{"formula": "Y2Ga2AlInN6", "sg": "P1", "case": "neutral Y vacancy (site 1 of 2), 36-atom cell", "xc": "hybrid DFT (HSE06)", "calculated widest band gap in the vicinity of the Fermi level [eV]": 0.974, "calculated E_gap (HOMO-LUMO) [eV]": 0.876, "total spin magnetic moment of the cell [μ_B]": 3, "max. atomic spin moment m_s [μ_B]": 0.629}
{"formula": "ZnS", "sg": "R3m", "case": "Ag substituting for Zn (site 3 of 4), 1 in 16", "xc": "DFT (PBE)", "remark": "doubtful: it includes the strain energy of another functional's geometry", "substitutional energy [eV]": 2.27}